Simulation summary

1. tetragonal Pt9Cu2Zn (space group P4/mmm): r2SCAN free-carrier plasma energy without interband screening 5.52 eV, smallest eigenvalue of the unscreened plasma frequency tensor 5.30 eV, energy of the lowest plasmon mode 21.32 eV, LSPR quality factor −ε′/ε″ (λ = 633 nm) 0.83, absorptance averaged over the solar spectrum in the opaque limit 24 %, visible light transmittance of a 10 nm film 20 %
2. tetragonal AcCdPO (space group P4/nmm): r2SCAN hole effective mass m_h* in the (001) plane 0.37 m_0, m_h* (∥ c) 2.5 m_0